Simulation summary

MoO2Cl2 on freestanding 1L-MoS2, coverage 0.72 × 10¹⁴ cm⁻², molecular state by r2SCAN+rVV10 -> shortest nonbonded distance from adsorbate Mo to surface S 3.67 Å, largest change in Mo-O bond length on adsorption 0.004 Å, largest change in Mo-Cl bond length on adsorption 0.002 Å